DFT results

LaYSbO2 (I4mm) by HSE12 => electronic DOS in a window of about ±0.2 eV centered on the Fermi energy 0.126 states/eV per atom
La3Pd2CuIn3 (P-62m), (10-10)-oriented surface, 6.6 Å thin film by r2SCAN => nearest-neighbor distance averaged over all atoms 2.886 Å, film thickness (nucleus to nucleus) 5.154 Å, shortest interatomic distance 2.747 Å